## Zn2GaTaN4 [#31], temperature: 300
Boltzmann equation in PET-MAD, on a structure that the potential relaxed and DFT didn't results
average lattice thermal conductivity at 300 K from the Boltzmann transport equation with a machine-learned potential: 47.96 W/m·K
κ_L along the highest-κ_L direction (BTE, MLIP, 300 K): 52.21 W/m·K
smallest eigenvalue of κ_lat (ML potential, phonon BTE, T = 300 K): 42.09 W/m·K
κ_L anisotropy (max/min) at 300 K from the phonon BTE with an ML potential: 1.24
average lattice thermal conductivity without isotope scattering at 300 K from the Boltzmann transport equation with a machine-learned interatomic potential: 51.07 W/m·K
average fractional linewidth Γ/ω at T = 300 K from the phonon BTE with an ML potential: 0.5 %

## HeAs2Se3 [#31]
r2SCAN+rVV10 results
density: 4.23 g/cm^3
formation energy ΔE_cp relative to the most competing phases: 35 meV/atom
cohesive energy E_c: 2.45 eV/atom

## CsAgCl2 [P4/nmm]
r2SCAN, of the electrons alone, at long wavelengths results
refr. index: 1.727
birefringence magnitude: 0.033

## SbAsO4 [P21/m]
r2SCAN results
net magnetization: 0.00 Bohr magnetons per atom